crystal; case; theory; remark; result
diamond(111) bearing one H atom on each of its top C atoms; etch step (*C)3CH + NF2(g) → (*C)3C• + NHF2(g) (NF2• taking H), lateral cell size: 0.88 nm²; RPBE//r²SCAN+rVV10; "r2SCAN+rVV10 missed its lab check on barriers; a state is metallic, and so sensitive to the k-mesh; semilocal DFT tends to lower or remove radicals' barriers"; "intrinsic activation barrier (referenced to the adsorbed reactants) 1.09 eV; overall energy barrier (largest increase from any state to a subsequent one, including desorption) 1.10 eV"
gaseous PtCCl2O in the saturated vapor over solid Pt2(CO)2Cl4; molecular crystal, SG P42/m, 2 f.u./primitive cell; r²SCAN+rVV10//rev-vdW-DF2; "the same calculation in rev-vdW-DF2 missed its lab check on differences between like compounds; melting and decomposition are ignored"; yi at T_sat(1 Torr) 2.3e-14